Task: estimate the Meep, on r2SCAN+U with the gap of HSE06 result for Ca6Fe7V3O24 in No. 220.
Answer: 248 nm extinction ratio as a wire-grid polarizer 16.7 dB and WGP transmission T (λ = 248 nm) 58 %